Q: What does r2SCAN give for LiBeAsO4 in I-4?
A: The number of electrons in occupied 4s states per As atom is 0.6, the occupied As 4s band centre relative to the VBM is -8.14 eV, the number of electrons in occupied 4p states per As atom is 1.2, the occupied As 4p band centre relative to the VBM is -4.44 eV, the number of electrons in occupied 2p states per O atom is 5.0 and the occupied O 2p band centre relative to the VBM is -2.03 eV.

Task: estimate the r2SCAN+U result for CrMoO$_{4}$ in No. 109.
Answer: mean local plus induced spin moment per Cr atom 3 Bohr magnetons and mean local plus induced spin moment per Mo atom 1 Bohr magnetons

Q: What does r2SCAN+SOC give for ZnSeF in C2?
A: The spin splitting of the valence band is 81 meV, the linear spin-splitting coefficient for holes is 0.24 eV Å and the energy separation of the spin-split conduction bands is 19 meV.

Q: What does r2SCAN give for Hf2NiIr3Si4 in P-4m2 (remark: metallic, and in good metals electrons carry most of the heat)?
A: The Pugh ratio (K/G) is 3.43, the longitudinal elastic wave velocity (v$_{l}$) is 4.95 km/s, the transverse sound velocity is 2.27 km/s, the mean sound velocity v$_{m}$ is 2.56 km/s, the θ$_{Debye}$ is 308 K and the minimum lattice thermal conductivity κ$_{min}$ is 0.87 W/m-K.

Task: estimate the r2SCAN result for VAuGa in No. 12.
Answer: largest local spin moment inside an integration sphere 1.83 Bohr magnetons

Task: estimate the r2SCAN+rVV10 result for Gd$_{2}$(C$_{3}$H$_{2}$O$_{6}$)$_{3}$·6H$_{2}$O in No. 155.
Answer: number of electrons in occupied 5d states per Gd atom 1.1, occupied Gd 5d band centre relative to the VBM -4.02 eV, number of electrons in occupied 4f states per Gd atom 7.0, occupied Gd 4f band centre relative to the VBM -2.45 eV, number of electrons in occupied 1s states per H atom 0.4 and occupied H 1s band centre relative to the VBM -7.10 eV

Task: estimate the r2SCAN result for V3MnPd12 in P4/mmm.
Answer: shortest V–Pd bond length 2.67 angstrom, shortest Mn–Pd bond length 2.73 angstrom and shortest Pd–Pd distance 2.73 angstrom

Q: What does r2SCAN shifted to the HSE06 gap+SOC give for Ca$_{4}$BiAsO in No. 107?
A: The theoretical absorption threshold measured from the band-gap energy is 0.20 eV, the direct absorption onset at α = 10 μm⁻¹ is 2.43 eV, the coefficient of direct absorption for 589 nm light is 5.3 per μm and the photovoltaic efficiency limit of a 0.5 μm film from direct optical transitions is 25.3 %.

Task: estimate the r2SCAN result for LaNiHf2N4 in Cmcm.
Answer: number of electrons in occupied 5d states per Hf atom 2.1, barycentre of the filled part of the Hf 5d band referenced to the Fermi energy -3.96 eV, number of electrons in occupied 2p states per N atom 4.1 and barycentre of the filled part of the N 2p band referenced to the Fermi energy -3.86 eV

Q: What does r2SCAN+rVV10 give for C$_{9}$H$_{8}$Br$_{2}$O$_{3}$ in No. 4?
A: The average Bader volume of C is 8.5 Å3, the average Bader volume of H is 5.6 Å3, the average Bader volume of O is 16.0 Å3 and the average Bader volume of Br is 32.7 Å3.

Task: estimate the r2SCAN+rVV10 result for KLa5C2Cl10 in P21/c.
Answer: shortest C–C distance 1.47 angstrom, shortest La–C bond length 2.34 angstrom, shortest La–Cl bond length 2.84 angstrom and shortest K–Cl bond length 3.06 angstrom

Q: What does r2SCAN give for Mn2Pt5Zn in Pbam?
A: The m(Mn) is 4.05 Bohr magnetons and the m(Zn) is -0.04 Bohr magnetons.